Calculated properties

hybrid DFT (HSE06) run on Rb2TeAt6 (I4/m) finished: calculated smallest direct gap = 1.891 eV
MVS run on β-Co(111), 10.0 Å thick film finished: calculated band gap = 0.0 eV; vs measured: bulk Co (A1, Fm-3m): band gap = 0 eV (metallic, no gap)
r²SCAN+SOC run on SnGe5Te6 (Pm), neutral V_Te (site 3 of 4), pure-element reservoirs, 24-atom supercell (remark: doubtful: it includes the strain energy of another functional's geometry) finished: formation enthalpy = 1.7 eV
hybrid DFT (HSE06) run on NaIrS2(11-20) (P-3m1), 9.1 Å thick film (remark: doubtful: it includes the strain energy of another functional's geometry) finished: surface energy = 1.2 J/m2
DFT (r2SCAN) run on BiGaO3 (Pcca), As substituting for Bi, 1 in 8 finished: substitutional energy = 0.7 eV
hybrid DFT (HSE06) run on MgTl2SiTe4 (I-42m) finished: polycrystalline shear modulus in the Voigt-Reuss-Hill approximation = 10.70 GPa, Hill-averaged Young's modulus = 27.50 GPa, C11 = 31.98 GPa, C12 = 14.47 GPa, C13 = 12.10 GPa, C33 = 54.84 GPa
rVV10 run on Hf2TiSe2Te4 (C2/m) finished: ΔHf = -0.9 eV atom⁻¹
DFT (LDA) run on VMo2B2 (P4/mbm), (101) surface, 6.9 Å film (remark: doubtful: it includes the strain energy of another functional's geometry) finished: surface energy = 4.1 J/m2
PET-OMat-S+D3(BJ) (machine-learned potential) run on SrCaSCl2 (P2/m) finished: mean atomic volume = 27 Å³ per atom
LAK run on beta-NaFeO2-type ZnGeN2(010), 9.6 Å thick film (remark: doubtful: it includes the strain energy of another functional's geometry) finished: surface energy = 1.9 J/m2
DFT (r2SCAN) run on SrSnH6 (R-3) finished: a = 6.890 Å, unit cell dimension c = 6.664 Å, ρ_calc = 3.862 g/cm3, average distance from each atom to its closest neighbor = 1.944 Å, average distance from Sn to its 6 nearest neighbors = 1.854 Å
rVV10 run on Ta2Mo2SSe7 (Pm), I_Se (site 4 of 7), sublattice concentration 1/14 finished: substitutional energy = -0.1 eV